DFT results

| formula | symmetry | case | method | result |
|---|---|---|---|---|
| TiIrO₄ | P2₁/c, no. 14 | -1.5% uniaxial strain parallel to [001] | PBE | volume per atom 10.8 A^3/atom |
| ordered In₀.₅Al₀.₅P₀.₅As₀.₅ | P3m1, no. 156 | - | r²SCAN | B_0 72 GPa |
| ordered Ge₀.₂₅Si₀.₇₅O₂ | C2, no. 5 | -1.5% uniaxial strain parallel to [010] | PBEsol | m_h* (harmonic average over directions) 2.362 m_0; E_strain 0.726 meV per atom; uniaxial normal stress (compression negative) -0.666 GPa |
| ordered Sn₀.₂Si₀.₈ | Cm, no. 8 | under biaxial strain of +2.4% in the (001) plane, other dimensions fixed | MACE-MPA-0 (machine-learned potential) | E_strain 13.94 meV per atom; mean biaxial stress (tension positive) 3.843 GPa |